- CeRu₄Sb₁₂ [Im3̄]: r²SCAN largest atomic moment 1.04 μB, magnetisation 0.00 T, size of the spin polarisation at Fermi level 0.0 %, lead of parallel spins over the best other order -11 meV per magnetic atom
- LaIr₂Si₂ [I4/mmm]: PBE shear modulus 100 GPa, Young's modulus 244 GPa
- CsHo₃Te₅ [Pnma]: r2SCAN+rVV10 energy of formation -1.7 eV/atom
- KCdInP₂ [I4̄m2]: r²SCAN energy of formation -0.3 eV/atom
- natisite-type lithium titanium silicate: the Bethe-Salpeter equation (on r2SCAN's bands) binding energy of the lowest singlet exciton by the Bethe-Salpeter equation 1.656 eV, height of the first bright exciton above the lowest singlet 457 meV, separation of the lowest singlet from the first that isn't dark 457 meV, total oscillator strength of the first bright exciton 1.54 per nm³, best-polarised oscillator strength of the first bright exciton 2.3 per nm³, height of the lowest singlet exciton above the lowest triplet 308.2 meV
- MoCoB [Pnma]: the RPA on formation and cohesion (on PBEsol's orbitals) (remark: from ferromagnetic hcp Co) formation energy by the RPA -0.42 eV per atom
- Ba₂Sr₃Cl₉ [C2]: r²SCAN computed least direct gap 1.27 eV
- Pr₂MgO₄ [Cmce]: HSE06 (remark: 4f levels left out) computed band gap 4.8 eV
- magnesium indium telluride [I4̄]: G0W0@r2SCAN (with r2SCAN's spin-orbit coupling added) computed least direct gap by G0W0 with spin-orbit coupling 2.10 eV, computed excess of the least direct gap over the band gap by G0W0 with spin-orbit coupling 0.00 eV
- Rb₂TlScCl₆ [Fm3̄m], spin polarization neglected: r2SCAN+rVV10 energy of formation -2.2 eV/atom
- NbV(BO₃)₂ [P1̄]: r2SCAN+U net moment 0.0 μB/atom
- RbLi3S2 [P-3m1]: r2SCAN+rVV10 volume 19 Å³/atom
- RbOsO₃ [P6̄m2]: r²SCAN density 6.44 g/cm³, energy above competing phases 21 meV/atom, cohesive energy 4.89 eV/atom
- CaAu₄In [Cmmm]: r²SCAN computed band gap 0.0 eV
- nitrosyl iodide [Pnma]: r2SCAN+D4 energy of formation 0.2 eV/atom
- iridium(III) iodide [C2/m]: r2SCAN+D4 net moment 0.0 μB/atom
- Ag(IO₃)₂ [P2₁/c]: HSE06+D3 largest atomic moment 0.51 μB, magnetisation 0.00 T
- BaHfSe3 [P63/mmc]: HSE06+D3 computed band gap 0.0 eV
- NaCrPO4 [C2/c]: r2SCAN+U+rVV10 net moment 0.0 μB/atom
- lithium magnesium germanate [I4̄m2]: r²SCAN energy of formation -2.3 eV/atom
- TiMnPd2 [I4/mmm]: r²SCAN energy of formation -0.5 eV/atom
- CuNiF₄ [P2₁/c]: r²SCAN net moment 0.0 μB/atom
- TiMoB3 [Cmcm]: r²SCAN volume 9 Å³/atom
- FeNiB₂ [Pmn2₁]: r²SCAN energy of formation -0.2 eV/atom